hydroxylated (101) surface of α-cristobalite SiO$_{2}$, 4.9 OH nm⁻², all single silanols, reaction O-V(NEtMe)3* → O-V(NEtMe)(NMeCHMe)* + HNEtMe (hydrogen transfer between ligands; following O-H* + V(NEtMe)4 → O-V(NEtMe)3* + HNEtMe; the grafted V is bonded to one O of the surface), 1.63 nm² supercell by transition-state theory on RPBE//r2SCAN+rVV10 (remark: not checked against measurements) -> log10 k (k in s⁻¹) at 100 °C -12.4, log10 k (k in s⁻¹) at 200 °C -7.1, log10 k (k in s⁻¹) at 300 °C -3.7, log10 k (k in s⁻¹) at 400 °C -1.3